Computed values

orthorhombic HoRhO3 | PBE | ΔEf -2.2 eV per atom
LaIrH6 [R-3m] | r2SCAN | ΔEf -0.5 eV per atom
TlHg2InTe4 [I-42m] | PBE | ΔEf -0.2 eV per atom
Ti4V3C2N5 [R-3m] | r2SCAN | ΔEf -1.4 eV per atom
Fe5Nb2O12 [R3] | r2SCAN+rVV10 | ΔEf -2.1 eV per atom
stannite copper zinc silicon sulfide | HSEsol | ΔEf -0.7 eV per atom
MgPuO2(OH)4·2H2O [P-1] | r2SCAN+rVV10 | ΔEf -1.7 eV per atom
NaV2Se2F [I4mm] | r2SCAN | ΔEf -1.5 eV per atom
ZnAlCrO4 [P-4m2] | r2SCAN+U | ΔEf -2.6 eV per atom
MnCo2H3 [Immm] | r2SCAN | ΔEf 0.0 eV per atom
LiSbS2 [Pna21] | r2SCAN | ΔEf -0.8 eV per atom
Ca4Eu2Mg3 [I4/mcm] | PBE | ΔEf 0.0 eV per atom
GdNiP [P63/mmc] | r2SCAN | ΔEf -1.3 eV per atom
ZnAl2TiN4 [P3m1] | r2SCAN | ΔEf -1.3 eV per atom
CsRaBi [P4/nmm] | r2SCAN+rVV10 | ΔEf -0.8 eV per atom
CrO (chromium(II) oxide) [C2] | r2SCAN+U | ΔEf -1.7 eV per atom